Relaxed structures from a DFT study of the aqueous cleavage of the Si-N bond of SiF3-NHSiF3 (a cluster model of silicon nitride) by water (helped by H3PO4); 3 further explicit waters

They can include metastable forms and fragments. Learned potentials proposed many of the starting structures.

The reactants' complex (6 F, 12 H, 1 N, 8 O, 1 P and 2 Si atoms, singlet), relaxed in B3LYP-D4 in a continuum of water:
30
pbc="F F F"
F 2.276 1.275 0.484
Si 1.435 1.326 1.829
F 1.886 0.055 2.666
F 1.926 2.58 2.668
N -0.206 1.414 1.505
Si -1.502 2.127 2.283
F -1.057 2.828 3.632
F -2.243 3.22 1.403
F -2.639 1.074 2.653
O 0.697 1.477 -2.312
O -0.292 -2.141 -1.995
P -0.659 -1.506 -0.607
O -0.952 -0.038 -0.684
O -1.868 -2.358 -0.124
O 0.505 -1.823 0.398
O 1.774 -0.89 -3.002
O -3.809 -1.185 1.077
O 2.873 -1.618 -0.589
H 0.078 1.013 -1.701
H 1.294 1.972 -1.73
H 1.478 0.053 -2.881
H 0.498 -1.711 -2.463
H 1.46 -1.726 0.037
H -2.631 -1.859 0.343
H 2.048 -0.991 -3.927
H -3.486 -0.478 1.661
H -4.402 -0.739 0.45
H -0.495 0.862 0.648
H 2.663 -1.348 -1.515
H 3.351 -0.865 -0.207

The products' complex (6 F, 12 H, 1 N, 8 O, 1 P and 2 Si atoms, singlet), relaxed in B3LYP-D4 in a continuum of water:
30
pbc="F F F"
F 0.097 3.902 2.75
Si 0.331 2.508 2.019
F 1.168 2.812 0.704
F 1.307 1.694 2.978
N -1.165 1.836 1.672
Si 1.776 -1.701 1.108
F 3.458 -1.532 1.127
F 1.769 -1.953 2.719
F 0.056 -1.854 1.128
O 0.254 -3.218 -2.187
O -2.283 0.878 -2.14
P -1.267 -0.152 -1.642
O -1.739 -0.663 -0.241
O -1.241 -1.286 -2.675
O 0.13 0.503 -1.488
O -2.47 2.903 -0.688
O 1.825 -2.996 0.059
O 1.575 -0.136 0.519
H -1.896 1.946 2.379
H 0.889 -3.362 -2.907
H -0.584 -2.102 -2.472
H -2.375 1.761 -1.554
H -1.071 -1.188 0.292
H -1.211 0.896 1.272
H -2.013 2.646 0.152
H -1.956 3.647 -1.044
H 0.8 -3.117 -1.365
H 2.719 -3.266 -0.205
H 2.41 0.344 0.406
H 0.705 0.252 -0.676

An intermediate (6 F, 12 H, 1 N, 8 O, 1 P and 2 Si atoms, singlet), relaxed in B3LYP-D4 in a continuum of water:
30
pbc="F F F"
F 2.085 0.412 2.412
Si 0.93 0.441 3.524
F 1.713 0.671 4.895
F 0.408 -1.062 3.595
N -0.229 1.628 3.341
Si -1.322 1.797 2
F -2.03 3.174 2.656
F -0.566 0.367 1.329
F -2.746 0.999 2.002
O 0.38 1.672 -1.42
O -0.865 -0.4 -2.217
P -0.604 -1.672 -1.475
O -1.299 -1.72 -0.063
O -1.169 -2.956 -2.138
O 0.935 -1.945 -1.281
O -0.937 2.582 0.568
O 2.312 0.189 -0.447
O -0.606 -3.423 -4.597
H -0.292 2.327 4.082
H 1.203 1.229 -1.041
H -0.145 2.056 -0.626
H 1.487 -1.164 -0.978
H -1.095 -0.936 0.51
H -0.93 -3.114 -3.122
H -0.172 0.884 -1.79
H -1.2 3.514 0.512
H 3.229 0.287 -0.752
H 2.341 0.242 0.526
H 0.318 -3.207 -4.805
H -1.133 -2.872 -5.199

An intermediate (6 F, 12 H, 1 N, 8 O, 1 P and 2 Si atoms, singlet), relaxed in B3LYP-D4 in a continuum of water:
30
pbc="F F F"
F 2.078 0.102 2.135
Si 1.065 -0.955 2.765
F 0.971 -0.557 4.305
F 1.84 -2.35 2.742
N -0.395 -1.122 1.968
Si -1.474 0.167 1.562
F -0.587 1.213 2.556
F -2.33 -0.831 0.469
F -2.834 0.432 2.408
O 0.741 2.951 0.254
O -0.238 -0.671 -3.019
P 0.174 -1.708 -2.039
O -1.015 -2.407 -1.271
O 0.839 -2.914 -2.815
O 1.16 -1.216 -0.943
O -1.214 1.253 0.266
O 2.223 1.075 -1.175
O -1.946 1.127 -2.064
H -0.566 -2.034 1.543
H 0.569 3.783 -0.216
H 1.086 3.209 1.125
H 1.59 -0.281 -1.049
H -1.535 -1.828 -0.661
H 1.19 -3.635 -2.262
H -0.498 1.967 0.326
H -1.578 1.155 -0.762
H 1.752 1.76 -0.646
H 3.134 1.07 -0.842
H -2.851 0.79 -2.155
H -1.352 0.455 -2.503

An intermediate (6 F, 12 H, 1 N, 8 O, 1 P and 2 Si atoms, singlet), relaxed in B3LYP-D4 in a continuum of water:
30
pbc="F F F"
F -1.14 2.176 -2.481
Si 0.332 1.69 -2.774
F 0.24 0.451 -3.75
F 1.089 2.852 -3.529
N 1.189 1.296 -1.322
Si 0.599 2.2 0.455
F 0.245 2.969 1.868
F 0.609 3.565 -0.418
F 2.043 1.685 0.986
O -0.544 -1.851 2.461
O 0.937 -1.513 -0.913
P -0.493 -1.92 -1.037
O -1.423 -0.66 -1.213
O -0.825 -2.835 -2.276
O -1.031 -2.81 0.121
O 1.942 -1.244 1.67
O -0.693 1.206 0.425
O -1.948 0.52 2.582
H 2.181 1.548 -1.435
H -0.866 -2.463 1.072
H -0.56 -2.492 3.189
H 1.192 0.262 -1.15
H 2.199 -0.313 1.763
H -0.503 -2.507 -3.135
H 1.681 -1.334 0.725
H -2.892 0.358 2.426
H -1.222 1.056 1.278
H -1.219 0.08 -0.554
H -1.533 -0.375 2.638
H 0.413 -1.597 2.327

An intermediate (6 F, 12 H, 1 N, 8 O, 1 P and 2 Si atoms, singlet), relaxed in B3LYP-D4 in a continuum of water:
30
pbc="F F F"
F 3.868 1.726 0.01
Si 2.445 2.262 0.499
F 2.192 1.546 1.901
F 2.715 3.799 0.846
N 1.15 2.116 -0.546
Si 0.663 0.524 -1.316
F 1.794 0.563 -2.55
F -0.495 1.285 -2.291
F 1.765 -0.324 -0.31
O 1.111 -1.597 2.028
O -1.218 2.37 0.858
P -1.775 0.948 0.46
O -0.592 0.156 -0.112
O -2.841 1.171 -0.697
O -2.449 0.264 1.597
O -1.418 -2.837 -0.68
O -1.372 -2.087 1.854
O 0.137 -1.142 -2.065
H -0.317 2.506 0.429
H 1.337 -1.002 2.76
H 1.344 -1.105 1.211
H -1.142 -3.76 -0.812
H -0.359 -1.88 1.981
H -2.417 1.425 -1.542
H -2.314 -2.785 -1.056
H 1.055 2.907 -1.188
H -1.846 -1.185 1.838
H -1.444 -2.441 0.911
H 0.839 -1.652 -2.503
H -0.415 -1.771 -1.517

An intermediate (6 F, 12 H, 1 N, 8 O, 1 P and 2 Si atoms, singlet), relaxed in B3LYP-D4 in a continuum of water:
30
pbc="F F F"
F 1.444 -2.506 3.589
Si 0.876 -1.131 3.039
F 0.154 -0.443 4.261
F 2.133 -0.3 2.577
N -0.209 -1.458 1.723
Si -0.967 0.135 0.817
F -2.316 0.014 1.803
F -1.687 -0.864 -0.309
F -0.218 1.105 1.976
O 1.408 -2.91 -0.212
O 0.175 -0.158 -2.602
P 1.193 0.307 -1.482
O 2.316 -0.794 -1.537
O 0.526 0.178 -0.104
O 1.757 1.662 -1.74
O 0.147 3.458 -0.422
O -2.158 1.199 -2.586
O -1.607 1.619 -0.016
H 0.292 -2.024 1.001
H 0.585 3.789 0.378
H 2.075 -3.468 0.222
H -0.993 -2.047 2.039
H 2.047 -1.648 -1.083
H 0.901 -3.516 -0.778
H 0.829 2.915 -0.893
H -0.936 2.393 -0.097
H -2.93 0.658 -2.821
H -2.227 2.004 -3.126
H -0.668 0.368 -2.67
H -1.941 1.464 -0.946

An intermediate (6 F, 12 H, 1 N, 8 O, 1 P and 2 Si atoms, singlet), relaxed in B3LYP-D4 in a continuum of water:
30
pbc="F F F"
F -0.946 -2.144 -1.4
Si -2.257 -1.271 -1.427
F -3.009 -1.313 -0.041
F -3.224 -2 -2.456
N -1.985 0.355 -1.958
Si -0.56 1.475 -0.962
F 0.528 2.429 -0.138
F -0.722 2.552 -2.239
F -1.89 2.182 -0.16
O 0.643 0.543 -1.809
O -0.568 0.161 0.239
P -0.704 0.041 1.773
O -2.09 0.688 2.191
O 0.348 0.989 2.46
O -0.628 -1.37 2.231
O 2.862 0.816 1.597
O 2.321 -0.754 -0.48
O 1.237 -2.724 0.758
H -2.857 0.9 -1.911
H 1.608 -0.227 -1.052
H -1.709 0.372 -2.948
H 3.221 1.692 1.375
H -2.339 1.425 1.596
H 1.299 0.901 2.156
H 1.024 0.987 -2.58
H 3.488 0.432 2.232
H 1.874 -1.56 -0.02
H 2.6 -0.144 0.265
H 0.552 -2.311 1.343
H 1.885 -3.123 1.359

An intermediate (6 F, 12 H, 1 N, 8 O, 1 P and 2 Si atoms, singlet), relaxed in B3LYP-D4 in a continuum of water:
30
pbc="F F F"
F 1.484 -2.523 3.615
Si 0.866 -1.159 3.077
F 0.158 -0.514 4.333
F 2.11 -0.304 2.615
N -0.226 -1.499 1.781
Si -1.094 0.167 0.918
F -2.362 -0.079 1.995
F -1.767 -0.911 -0.179
F -0.249 1.036 2.1
O 1.787 -2.779 -0.095
O 0.054 -0.148 -2.547
P 1.054 0.26 -1.422
O 2.261 -0.703 -1.558
O 0.452 0.164 -0.041
O 1.605 1.683 -1.688
O 0.17 3.385 -0.5
O -2.211 1.133 -2.597
O -1.699 1.582 0.181
H 0.282 -2.011 1.037
H -0.238 4.029 -1.101
H 2.549 -3.11 0.41
H -0.989 -2.117 2.084
H 2.146 -1.567 -1.025
H 1.463 -3.545 -0.598
H 1.042 2.447 -1.235
H -0.577 2.795 -0.188
H -2.957 0.581 -2.882
H -2.232 1.915 -3.173
H -0.823 0.36 -2.603
H -2.059 1.431 -0.714
